First-principles data

At the MACE-MPA-0 (machine-learned potential) level, ZrSnPtSeS5 in Cm, monoclinic (remark: doubtful: it includes the strain energy of another functional's geometry) shows a mixing energy relative to ZrSnPtS6 and ZrSnPtSe6 in the Cm structure of -0.464 meV atom⁻¹.